At the OFR2 level, MgScNi4 (F-43m) shows a theoretical bandgap of 0.00 eV.
At the r²SCAN+rVV10+SOC level, Pb3SeTe2 (Immm) shows a volume per atom of 32.2 Å³/atom.
According to rVV10, Bi2SSe2 (C2/m) has a volume per atom of 29.8 Å³/atom.
At the r²SCAN level, Sr$_3$CaRuN$_4$ (P1) shows an E$_{form}$ of -0.62 eV per atom.
At the r²SCAN level, Zn$_8$S$_3$SeTe$_4$ (P3m1) shows an E$_{form}$ of -0.69 eV per atom.
At the r²SCAN+SOC level, FrFeF$_6$ (R-3m) shows a maximum spin magnetic moment on a single atom of 2.480 μB and a magnitude of the largest atomic orbital magnetic moment of 0.003 μB.
According to PET-MAD-S 1.6 (machine-learned potential), BaSiF$_6$ (Fm-3m) (under biaxial strain of +4.5% in the (001) plane) has an E$_{strained}$ − E$_{unstrained}$ of 25.30 meV atom⁻¹ and an average of the two in-plane principal stresses (tension taken as positive) of 3.866 GPa.
At the r²SCAN+rVV10 level, CsCuAlF$_6$ (C2) (at the lattice parameters of CsAgAlF$_6$) shows a maximum spin magnetic moment on a single atom of 0.789 μB.
At the HSE level, Sc$_4$Zn$_3$Al (R-3m) shows a DOS within ~0.2 eV of E$_F$ of 0.529 states/eV per atom.
At the HSE level, Ru4HfSi3 (Im-3m) (remark: doubtful: it includes the strain energy of another functional's geometry) shows a mixing enthalpy with respect to Pm-3m RuSi and Pm-3m RuHf of 3.878 meV atom⁻¹.
According to GGA-PBEsol, AlB$_3$P$_3$As (Pm) has a minimum optical phonon frequency ω$_{min}$ at the Γ point (imaginary modes negative) of 74.54 cm^-1.
According to GGA-PBEsol, MoTiSiGe3 (C2) (-1.5% biaxial strain in the (010) plane) (remark: doubtful) has an E$_{strained}$ − E$_{unstrained}$ of 7.751 meV atom⁻¹.
At the r²SCAN level, MgTiSe$_3$ (R-3) (at the lattice parameters of MgSiSe$_3$) (remark: without LO-TO splitting) shows a maximum zone-center phonon frequency (no LO-TO splitting) of 320 cm^-1.
At the HSE level, YSH (P6$_3$/mmc) (under biaxial strain of -1% in the (11-20) plane) shows a unit-cell edge length a of 3.728 angstrom, a cell parameter along the c axis of 7.316 angstrom, a density of 4.566 g/cc, a mean distance to the closest neighbouring atom of 2.371 angstrom, a shortest bond length from Y to its first coordination sphere of 2.149 angstrom and a longest Y bond length in the first coordination shell of 2.167 angstrom.
At the LAK level, CaNiAlSi$_2$ (I-4m2) shows a DOS within ~0.2 eV of E$_F$ of 0.237 states/eV per atom.
According to r²SCAN+rVV10, Mo$_2$RhNi (Pmmm) has a DOS within ~0.2 eV of E$_F$ of 0.751 states/eV per atom and a mean carrier speed at the Fermi energy of 3.622 10⁵ m/s.
At the HISS level, SrRu$_2$SiAs (I4mm) shows a DOS within ~0.4 eV of E$_F$ of 0.324 states/eV per atom.
Experimentally, MgCl2 (hexagonal, R-3m) has a density of 2.325 g/cm³ (observed). At the r²SCAN+D3(BJ) level, MgCl2 (P63mc) shows a unit-cell edge length a of 3.608 angstrom, a cell parameter along the c axis of 11.60 angstrom, a density of 2.418 g/cc and a mean distance to the closest neighbouring atom of 2.490 angstrom.
According to LDA, MgSc3O (Pm-3m) has a ν$_H$ of 0.214, an isotropic aggregate V$_P$ of 7.480 km s⁻¹, a shear sound speed (polycrystalline) of 4.511 km s⁻¹ and a Debye temperature from elastic wave velocities of 579.0 K.
According to HSE, AlLaSn (I4/mmm) (remark: doubtful: it includes the strain energy of another functional's geometry) has an E$_{form}$ of -0.64 eV per atom.
According to GGA-PBEsol, In$_2$Al$_2$PSb$_3$ (R3m) has a volume per atom of 29.4 Å³/atom.
According to AM05, CoRh2Ir (I-4m2) (remark: doubtful: it includes the strain energy of another functional's geometry) has an E$_{form}$ of 0.04 eV per atom.
At the HISS level, InGaAsSb (R3m) shows a DOS within ~0.2 eV of E$_F$ of 0.021 states/eV per atom.
At the r²SCAN level, TaRuNiZn (F-43m) shows an E$_{form}$ of -0.28 eV per atom.